Computed values

Crystal & Symmetry & Case & Theory & Remark & Result \\
\hline
AuPdSn & F-43m & on the lattice of AuInSn & LDA & - & density of states within about 0.2 eV of the Fermi level 0.549 states/eV per atom; mean Fermi velocity 7.796 10⁵ m/s \\
ScPdIn5 & P4/mmm & - & HSE06 & doubtful: the k-mesh, or the interpolation on it, may be too coarse & density of states within about 0.2 eV of the Fermi level 0.374 states/eV per atom \\
MoTa2NbC4 & Pmmm & - & HSE06 & - & density of states within about 0.2 eV of the Fermi level 0.335 states/eV per atom \\
Co$_3$Ga$_2$Ge & Cmmm & - & rev-vdW-DF2 & - & density of states within about 0.2 eV of the Fermi level 0.506 states/eV per atom; spin polarisation near the Fermi level 35.60 %; largest spin moment on one atom 0.527 μB \\
Zr$_6$GaSb & Pm$\bar{3}$ & - & PBEsol & - & density of states within about 0.2 eV of the Fermi level 1.320 states/eV per atom; shear modulus (Hill average) 45.63 GPa; Young's modulus (Hill average) 120.4 GPa; elastic constant C11 200.1 GPa; elastic constant C12 66.60 GPa; elastic constant C44 35.22 GPa \\
HfTiAg & P4/nmm & - & vdW-DF3-opt2 & - & density of states within about 0.2 eV of the Fermi level 0.504 states/eV per atom \\
RhAl$_3$ & Cmcm & - & PBEsol & - & density of states within about 0.2 eV of the Fermi level 0.269 states/eV per atom; shear modulus (Hill average) 73.89 GPa; Young's modulus (Hill average) 186.4 GPa; energy relative to the P63/mmc structure -9.43 meV/atom; Poisson's ratio (Hill average) 0.262; longitudinal speed of sound in a polycrystal 6.668 km/s \\
MgLaPt2Zn2 & P-3m1 & - & vdW-DF2 & - & density of states within about 0.2 eV of the Fermi level 0.421 states/eV per atom; shear modulus (Hill average) 21.35 GPa; Young's modulus (Hill average) 58.66 GPa; elastic constant C11 120.3 GPa; elastic constant C12 90.11 GPa; elastic constant C13 46.94 GPa \\